Compound  Method  Remark  Energy barrier measured from the isolated adsorbed reactants [eV]
reaction CHCHC(C)O* + O* → CCHC(C)O* + OH* on the Ru(10-15) surface  optB88-vdW//rev-vdW-DF2  the same calculation in rev-vdW-DF2 missed its lab check  1.33